Calculated properties

| Crystal | System | Theory | Remark | Single-point removal energy of neutral Cl with no geometry optimization [eV] |
|---|---|---|---|---|
| Si(111), with one H on each top Si atom, then modified (H replaced by Cl: 7.8 per nm²) | recoil ejection of Cl from the surface, kick along the outward normal to the Cl atom, which has 1 Cl-Si bond to the surface and is outermost, 1.15 nm² cell at 0 K | r2SCAN | this method missed its lab check on differences between elements' cohesive energies | 4.02 |